[DFT (PBEsol)] SrLaCu₂Sb₂ (strontium lanthanum copper antimonide) in P3̄m1, (112̄0) surface, t_film = 6.6 Å: work function = 3.40 eV